DFT results

With HSE06 hybrid DFT, we obtain for a (110) slab of Sc₅RuAu₄ (space group P4/mmm) (9.3-Å-thick slab) a work function φ of 3.72 eV.

With r2SCAN meta-GGA, we obtain for a (110) slab of WCr₅ (space group C2/m) (11.0-Å-thick slab) a work function φ of 4.15 eV.

Calculations on a (101̄0) slab of TiNbFe₄ (space group P3̄m1) (12.1-Å-thick slab) with GGA-PBEsol (remark: doubtful) yield a work function φ of 4.22 eV.

As measured, Sn (A5, I41/amd) has a work function of 4.31 eV (photoelectric). With HSE03+SOC, we obtain for a (0001) slab of hexagonal close-packed Sn (10.6-Å-thick slab) a work function φ of 4.17 eV.

Calculations on a (010)-oriented film of Zr₂ZnAl (approximately 8 Å thick, indexed in the unit cell of the ordered structure) with GGA-PBEsol yield a work function φ of 3.41 eV.

With r2SCAN meta-GGA, we obtain for a (100) slab of UBiTe (space group P4/nmm) (4.3-Å-thick slab) a work function φ of 4.29 eV.

Calculations on the (110) surface of NiCuAl (space group I4mm) (10.3 Å film) with GGA-PBEsol yield a work function φ of 4.86 eV.

With GGA-PBEsol, we obtain for a (001)-oriented film of SrPd₄Bi₂ (slab thickness of about 11 Å, indexed in the ordered cell, Bi atoms nearest the surface replaced with As) a work function φ of 3.87 eV.

Measurements on Bi (R-3m) find a work function of 4.22 eV (relatively uncertain value, photoemission). Calculations on a (112̄0) slab of Bi (space group P6₃/mmc) (10.7-Å-thick slab) with GGA-PBEsol yield a work function φ of 4.00 eV.

With r2SCAN meta-GGA, we obtain for the (101) surface of Sr5AgZn4 (space group P4/mmm) (11.2 Å film) a work function φ of 3.01 eV.

Calculations on a (001) film of PdIn (about 10 Å thick, with Sn for the outermost In) with GAM yield a work function φ of 4.11 eV.

Calculations on a (010) slab of TaNbNi (space group Fddd) (6.3-Å-thick slab) with HSE06 hybrid DFT yield a work function φ of 4.27 eV.

Experimentally, Pt (Fm-3m) has a work function of 5.84 eV (single crystal, (110) face, field emission). With r2SCAN+SOC, we obtain for the (110) surface of Pt (space group I4/mmm) (21.3 Å film) a work function φ of 5.62 eV.

Calculations on a (101̄0)-oriented film of Hf₃RhCo₂Al₃ (approximately 12 Å thick, indexed in the unit cell of the ordered structure) with r2SCAN meta-GGA yield a work function φ of 4.08 eV.

Calculations on a (110) slab of PdAu₂Sn₂Sb₂ (space group C2/m) (3.9-Å-thick slab) with AM05 yield a work function φ of 4.21 eV.

With rev-vdW-DF2, we obtain for a (001) slab of V₃SiC (space group Pnma) (5.6-Å-thick slab) a work function φ of 4.40 eV.

Calculations on an ultrathin sheet of TaSn₃S₆Se₂ (space group Pm) (1 monolayer) with optB86b-vdW (remark: doubtful) yield a work function φ of 5.51 eV.

With SOGGA, we obtain for a (100) slab of BaSr₈Ca₄ (space group I4/m) (14.8-Å-thick slab) a work function φ of 2.58 eV.

Calculations on a (100) slab of V₇Sn (space group I4/mmm) (6.4-Å-thick slab) with DFT-LDA yield a work function φ of 4.96 eV.

Calculations on a (101̄0) slab of RhIn₂ (space group P6̄2m) (12.8-Å-thick slab) with N12 yield a work function φ of 3.77 eV.

Calculations on a (101) slab of Sr₄SnP (space group P4/mmm) (13.1-Å-thick slab) with r2SCAN+D3(BJ)-ATM+SOC yield a work function φ of 1.98 eV.

Calculations on a (010) slab of Co₂Pt₂Cu (space group Imm2) (3.6-Å-thick slab) with HISS (remark: doubtful) yield a work function φ of 4.68 eV.

Calculations on a (101̄0) slab of RuCoNi₂ (space group R3̄m) (4.4-Å-thick slab) with optPBE-vdW yield a work function φ of 4.91 eV.

Calculations on the (100) surface of HfMn4As2 (space group P42/mnm) (10.4 Å film) with r2SCAN meta-GGA (remark: doubtful) yield a work function φ of 4.49 eV.

With DFT-LDA, we obtain for a (100) slab of NbRh₅ (space group Cmmm) (3.8-Å-thick slab) a work function φ of 4.82 eV.

With DFT-LDA, we obtain for a (010) slab of NiV₂S₄ (space group C2/m) (4.8-Å-thick slab) a work function φ of 5.37 eV.

Calculations on a (101̄1) slab of Y₃Se₂ (space group R3̄c) (11.3-Å-thick slab) with rMS-RPBEl yield a work function φ of 2.79 eV.

With DFT-LDA, we obtain for a (110) slab of V₂MoPd (space group P4/mmm) (10.8-Å-thick slab) a work function φ of 4.85 eV.

Calculations on a (100) slab of Ca₂Pd₂In₃ (space group C2/m) (9.5-Å-thick slab) with r2SCAN+D3(BJ)-ATM yield a work function φ of 3.40 eV.

With GGA-PBEsol, we obtain for a (110) film of Zr5NO2 (about 10 Å thick (on the ordered crystal's own axes), with S for the outermost O) a work function φ of 3.36 eV.

With r2SCAN+SOC, we obtain for a (110) slab of fluorite-type PtSn₂ (9.1-Å-thick slab) a work function φ of 4.49 eV.

In the lab, Zr (phase not stated) shows a work function of 4.13 eV (Richardson constant, A0 = 330 A/cm2K2, thermionic emission). Calculations on a (110) slab of fcc Zr (4.7-Å-thick slab) with PBEsol+SOC yield a work function φ of 3.35 eV.